Simulation summary

FeLa<sub>2</sub>O<sub>4</sub> (#139); DFT-PBEsol; formation enthalpy: -2.8 eV atom⁻¹
CsNaInBi (R3m); DFT-r2SCAN; formation enthalpy: -0.4 eV atom⁻¹
Sr3RuS6 (R-3c); r²SCAN-L (remark: doubtful: it includes the strain energy of another functional's geometry); formation enthalpy: -1.3 eV atom⁻¹
RbAlSbH (P63mc); DFT-r2SCAN; atomic volume: 28 Å^3/atom
Sr2Fe2CP2 (C2/m); PBEsol+DMFT; maximum PM-phase persistent d-shell moment: 0.217 μB; maximum equal-time d-shell moment: 1.721 μB; quasiparticle mass enhancement factor m*/m<sub>b</sub>: 1.238
Pt<sub>4</sub>Sr<sub>3</sub>BaTe<sub>4</sub> (#12), +0.5% uniaxial strain along [010]; MACE-MPA-0 (machine-learned potential); E<sub>strained</sub> − E<sub>unstrained</sub>: 0.113 meV atom⁻¹; tension-positive uniaxial stress: 0.257 GPa
NiCo<sub>2</sub>Fe<sub>5</sub> (#160), +3.6% biaxial strain in the (0001) plane; DFT-HSE06; DOS within ~0.2 eV of E<sub>F</sub>: 0.218 states/eV per atom; DOS spin polarization near E<sub>F</sub>: 5.78 %; highest spin magnetic moment among all atomic sites: 3.308 μB
Al<sub>4</sub>MoNb<sub>3</sub> (#2); DFT-PBEsol; density: 6.078 g cm⁻³; mean nearest-neighbor separation: 2.707 Å; lattice parameter along the a axis: 6.717 Å; b-axis length: 6.727 Å; c-axis lattice parameter: 6.728 Å
ScKTe<sub>2</sub> (#194); DFT-PBEsol (remark: doubtful); mean clamped-ion dielectric constant: 8.682; orientationally averaged refractive index in the long-wavelength limit: 2.946
CdU (#123); PBEsol+SOC; DOS within ~0.2 eV of E<sub>F</sub>: 1.969 states/eV per atom; highest spin magnetic moment among all atomic sites: 1.296 μB; largest magnitude of the atomic orbital moment μ<sub>L</sub>: 0.387 μB
AlNi (C2/m); DFT-r2SCAN; lattice parameter along the a axis: 11.52 Å; b-axis length: 3.950 Å; c-axis lattice parameter: 6.587 Å; density: 5.639 g cm⁻³; mean nearest-neighbor separation: 2.396 Å; conventional unit-cell parameter β: 122.7 deg [lab value: AlNi (B2, Pm-3m): density = 5.9 g/cm³ (approximate)]
baddeleyite-type TaNO, at 5 GPa; DFT-PBEsol; directional harmonic mean hole mass ⟨1/m<sub>h</sub>*⟩⁻¹: 1.225 m_0
Au<sub>3</sub>AgPd<sub>4</sub>V<sub>4</sub> (#5); WC; net magnetic moment μ: 0.0 μB/atom
Ga<sub>4</sub>CdSb<sub>4</sub>S (#160), +1.6% uniaxial strain along [11-20]; DFT-HSE06; atomic volume: 29 Å^3/atom
Al<sub>4</sub>CuAu<sub>2</sub> (#12), at 1 GPa; DFT-r2SCAN (remark: doubtful: it relaxed to a cell whose proportions differ from the given one's by over 8%); DOS within ~0.2 eV of E<sub>F</sub>: 0.265 states/eV per atom
W<sub>2</sub>Al<sub>2</sub>O<sub>7</sub> (#12), on the lattice of Al2Hf2O7; DFT-r2SCAN; mean nearest-neighbor separation: 1.800 Å
Au<sub>2</sub>LuYBa<sub>2</sub>Te<sub>6</sub> (#12); DFT-PBEsol; formation enthalpy: -1.2 eV atom⁻¹
AlAu<sub>6</sub>Y<sub>2</sub> (#12); DFT-PBEsol (remark: doubtful: it relaxed to a cell whose proportions differ from the given one's by over 8%); atomic volume: 20 Å^3/atom
TiPt (#123); DFT-PBEsol; DOS within ~0.4 eV of E<sub>F</sub>: 0.971 states/eV per atom; ΔE relative to P213: -141.3 meV atom⁻¹
BaCaCo2O8 (C2), on the lattice of BaCaIr2O8; DFT-r2SCAN; mean nearest-neighbor separation: 1.929 Å; average Co-site bond length (6 nearest neighbors): 1.887 Å
BiSc<sub>2</sub>Y<sub>2</sub>S<sub>3</sub> (#65); DFT-PBEsol; atomic volume: 21 Å^3/atom
Li<sub>2</sub>SiTe<sub>3</sub> (#44); vdW-DF-C09; polycrystalline shear modulus in the Voigt-Reuss-Hill approximation: 9.80 GPa; Young's modulus (Voigt–Reuss–Hill average): 26.38 GPa; Voigt-Reuss-Hill Poisson ratio ν<sub>VRH</sub>: 0.346; speed of sound (longitudinal, polycrystalline): 3.230 km/s; transverse acoustic velocity v<sub>T</sub> in polycrystalline form: 1.567 km/s
Eu<sub>2</sub>H<sub>3</sub>Br (#164); EV93; highest spin magnetic moment among all atomic sites: 6.635 μB
Al<sub>2</sub>AgCo (#225), at 5 GPa; SCAN; DOS within ~0.2 eV of E<sub>F</sub>: 0.552 states/eV per atom; average electron speed at the Fermi level: 5.363 10⁵ m/s
Ru<sub>3</sub>CoW (#8), +0.5% uniaxial strain along [001]; DFT-r2SCAN; calculated electronic band gap: 0.0 eV
C<sub>14</sub>H<sub>10</sub>N<sub>4</sub>O<sub>4</sub> (#2), at 2 GPa; HSE06+BSE; binding energy of the first direct exciton: 2.651 eV
Sn2SeTe (Cm), +0.5% uniaxial strain along [100]; DFT-HSE06; calculated electronic band gap: 0.7 eV
Bi2RuTiO6 (C2/m), at 16 GPa; DFT-PBEsol; atomic volume: 11 Å^3/atom
NaGaTe2 (P-4m2, no. 115), on the lattice of AgGaTe2; mBEEF; median optical transition energy: 4.875 eV
Fe<sub>4</sub>Mn (#12), +3.6% biaxial strain in the (001) plane, other dimensions held; MEAM (force field); E<sub>strained</sub> − E<sub>unstrained</sub>: 33.08 meV atom⁻¹; average in-plane stress (tensile positive): 11.35 GPa
Sc4Li3Zn (P4/mmm); optB88-vdW; formation enthalpy: 0.1 eV atom⁻¹
plutonium(III) fluoride (#194), +2.4% uniaxial strain along [11-20]; DFT-HSE06; calculated electronic band gap: 3.7 eV